ωB97M-V/SMD//B3LYP-D4 run on first transition state for acid hydrolysis with H3O⁺ of the Ge-O bond between Ge(OGeH3)2(OH) and OGeH3 in a GeO2 cluster model, in water, 3 further explicit waters, etchant at 1 mol/L, associative path; at this point: Ge-O forms and H transfer finished: Ge–O(leaving group) Wiberg bond index = 0.58, q_IAO(central Ge) = 1.73 e, partial charge on the leaving oxygen from intrinsic atomic orbital analysis = -0.81 e, Ge-O WBO (bond being formed) = 0.20